Computed values

With DFT-PBEsol, we obtain for scheelite ZrGeO4 a static dielectric constant of 18.9.
With DFT (LDA), we obtain for CsRbSn2Br6 in R32 (remark: doubtful: the cell and its end members may not have kept one structure) a mixing enthalpy with respect to R-3c CsSnBr3 and R-3c RbSnBr3 of 1.204 meV atom⁻¹.
Calculations on TeS2 in R-3m with HSE06+D3 yield a D_calc of 4.202 g/cm³, an average nearest-neighbour interatomic distance of 2.653 Å, a unit cell dimension a of 3.770 Å, a lattice parameter c of 18.46 Å and a smallest separation between any tellurium atom and another atom of 2.653 Å.
Measurements on WO3 (monoclinic, P21/c) find a formation enthalpy of -842.7 kJ/mol (298 K). Calculations on WO3 in No. 14 with DFT-r2SCAN yield a formation energy per atom of -2.31 eV per atom.